the reaction Al(Me-amd)(C2H5)* → Al(C2H5)* + Me-amd* on Al/Sc-terminated Al3Sc(111), Me-amd: N,N'-dimethylacetamidinate | r2SCAN+rVV10//rev-vdW-DF2 (remark: this method puts whole depositions too far uphill) | ΔrE for separately adsorbed species -0.06 eV
Langmuir–Hinshelwood step WCl6* + Si(CH3)3* → WCl5* + SiCl(CH3)3* on W(110) | optB88-vdW//rev-vdW-DF2 (remark: this method puts whole depositions too far uphill) | ΔrE for separately adsorbed species -2.45 eV
decomposition of SiClI2* into SiI2* and Cl* over Si/Ti-terminated TiSi2(131) in the C54 phase (lattice constants ordered a < b < c) | rev-vdW-DF2 (remark: not checked against measurements) | ΔrE for separately adsorbed species -0.36 eV
the reaction CCN* → C2* + N* on Ir(111) | RPBE//rev-vdW-DF2 (remark: not checked against measurements) | ΔrE for separately adsorbed species 1.05 eV
a-Si3N4 slab terminated by NH2 (4.3 nm⁻²) and NH (4.3 nm⁻²), reaction Mo(MeCp)(CO)2(NO) → Mo(MeCp)(CO)(NO)* + CO (Mo(MeCp)(CO)2(NO) = dicarbonyl(methylcyclopentadienyl)(nitrosyl)molybdenum) at a full inhibitor layer of acetylacetone (enol) (bound by Hacac + NH2* → C5H7O2* + NH3; 3.4 per nm²), less one molecule per cell,, surface cell area 1.16 nm² | rev-vdW-DF2//r2SCAN+rVV10 (remark: not checked against measurements; its edge-sharing tetrahedra may be unusually reactive; one patch of a glass that a learned potential made; the slab has a lower form) | ΔEr for forming the adsorbed products from the non-interacting reactants 1.30 eV | E(separated products) − E(separated reactants) 1.51 eV
the reaction H2* → 2 H* on Ru(0001) precovered with 1.3 cymene per nm², 1.59 nm² cell, cymene: p-cymene | rev-vdW-DF2 (remark: not checked against measurements; an adsorbed state may be short-lived) | ΔrE for separately adsorbed species -0.84 eV
the reaction MoOF* → MoF* + O* on Mo(110) precovered with 8.9 C per nm², 1.12 nm² cell | RPBE//rev-vdW-DF2 (remark: this method puts whole depositions too far uphill; the surface itself rearranges; the layer rearranges into a higher form than its reference, and a lower one may exist; an adsorbed state may be short-lived; the layer has a lower arrangement that the search missed; may include a further rebuilding of the surface) | ΔrE for separately adsorbed species -1.13 eV
reaction Al(CH3CH(CH3)O)(C2H5)* → Al(CH3CH(CH3)O)* + C2H5* on Al-terminated γ-TiAl(110) | RPBE//rev-vdW-DF2 (remark: this method puts whole depositions too far uphill) | ΔrE for separately adsorbed species 0.59 eV
the reaction CHNH* → CH* + NH* on Ni/Si-terminated NiSi(111) | RPBE//rev-vdW-DF2 (remark: not checked against measurements) | ΔrE for separately adsorbed species -0.44 eV
uncovered Rh(111) surface, etch step Cl2(g) → 2 Cl (each on 3 Rh) (Cl2 breaking its Cl-Cl bond), 0.99 nm² supercell | r2SCAN+rVV10 (remark: not checked against measurements; r2SCAN+rVV10's magnetism here may be an artefact) | product energy with respect to the separated reactants -4.82 eV
CH3CH(C)NCHC(ads) → CH3C(C)NCHC(ads) + H(ads) on the Ni(111) surface | optB88-vdW//rev-vdW-DF2 (remark: not checked against measurements) | ΔrE for separately adsorbed species -0.44 eV
amorphous SiO2 with a methylated surface, used as a model of SiOCH, having 2.8 Si-CH3 and 1.4 OH per square nanometer, reaction Ru(C6H6)(chd) → Ru(C6H6)* + chd (with further changes of bonds; Ru(C6H6)(chd) = (benzene)(1,3-cyclohexadiene)ruthenium), surface cell area 1.45 nm² | ωB97M-V//r2SCAN+rVV10 (remark: not checked against measurements; one patch of a glass that a learned potential made; other bonds change too; the slab may have a lower form) | E(separated products) − E(separated reactants) 1.25 eV
the reaction Al(CH3O)(CH3)* → Al(CH3)* + CH3O* on Al-terminated Al3Ta(110) | rev-vdW-DF2 (remark: this method puts whole depositions too far uphill) | ΔrE for separately adsorbed species 0.65 eV
surface reaction MoI* + H* → Mo* + HI* on the Si-terminated tetragonal MoSi2(112) surface | rev-vdW-DF2 (remark: this method puts whole depositions too far uphill) | ΔrE for separately adsorbed species 2.51 eV
decomposition of surface-bound CH2NH2 to surface-bound CH2 and NH2 on silicon-terminated Mo3Si(110) | rev-vdW-DF2 (remark: not checked against measurements) | ΔrE for separately adsorbed species -0.23 eV
the reaction CHCHCHO* → CHCHCO* + H* on Cu(111) | rev-vdW-DF2 (remark: not checked against measurements) | ΔrE for separately adsorbed species 0.50 eV
TiN(111), with a full layer of O in the places of the next N, and H on one O in three, carrying the product of O-H* + RuO4 → O* and (RuO4·H)*, reaction RuO3(OH)* + H2 → (RuO3(OH)·H2)* (with its H-H bond parted), 0.93 nm² cell | RPBE//r2SCAN+rVV10 (remark: not checked against measurements; a structure isn't fully relaxed; other bonds change too; the path runs on past a lower product; the reference surface relaxed to a lower form) | E(adsorbed products) − E(separated reactants), with the surface annealed -0.29 eV
TiI3(a) → TiI2(a) + I(a) on the Al-terminated (110) face of Al3Ti | RPBE//rev-vdW-DF2 (remark: this method puts whole depositions too far uphill) | ΔrE for separately adsorbed species 0.01 eV
CH2CHCH(ads) → C2H2(ads) + CH2(ads) on IrSi(011) with Si termination, axes b < a < c | RPBE//rev-vdW-DF2 (remark: not checked against measurements) | ΔrE for separately adsorbed species 0.72 eV
amorphous TiO2 with 4.1 OH per nm², reaction O-[C5H13O2Si]* + HfCl4 → O-HfCl3* + [C5H13O2Si]Cl* at a full inhibitor layer of trimethoxy(propyl)silane (bound by Si(nPr)(OMe)3 + H* → SiC5H13O2* + CH4O; 2.0 per nm²), 1.46 nm² cell | ωB97M-V//r2SCAN+rVV10 (remark: not checked against measurements; one patch of a glass that a learned potential made) | ΔEr for forming the adsorbed products from the non-interacting reactants -0.67 eV
the reaction CH2OH* → CH2* + OH* on Si-terminated PtSi(011) (axes b < a < c) | optB88-vdW//rev-vdW-DF2 (remark: not checked against measurements) | ΔrE for separately adsorbed species -1.05 eV
H/Ge(100)-(2×1) at one H per dimer atom, reaction Ge-H* + SiH2Cl2 → Ge-Cl* + SiH3Cl, surface cell area 1.28 nm² | ωB97M-V//r2SCAN+rVV10 (remark: not checked against measurements) | ΔEr for forming the adsorbed products from the non-interacting reactants -0.16 eV | E(separated products) − E(separated reactants) 0.18 eV | desorption energy of the gaseous by-product 0.34 eV
the reaction CH2NC* → CHNC* + H* on Co/Si-terminated CoSi(100) | optB88-vdW//rev-vdW-DF2 (remark: not checked against measurements) | ΔrE for separately adsorbed species 0.36 eV
H-passivated 4H-SiC(0001) with one H atom per top-layer Si, reaction Si-H* + MoO2Cl2 → Si-(MoO2Cl2·H)*, surface cell area 0.98 nm² | r2SCAN+rVV10 (remark: not checked against measurements; on the hexagonally stacked one of this polytype's two terraces) | ΔEr for forming the adsorbed products from the non-interacting reactants -0.76 eV